Simulation summary

When Cu₂GeO₃ (space group Cc) is calculated with vdW-DF2 (remark: doubtful: the gap is so narrow that the bands may be inverted), the hole mass (harmonic mean over directions) is 4.375 m_e.

When LiBa₂AlS₄ (space group P2₁/m) is calculated with optB88-vdW, the hole mass (harmonic mean over directions) is 0.836 m_e.